First-principles data

When InGa3TeSe3 (P3m1) (+2% uniaxial strain along [11-20]) is calculated with PBE+D3(BJ) (remark: without LO-TO splitting), the highest zone-center phonon frequency is 285 cm⁻¹.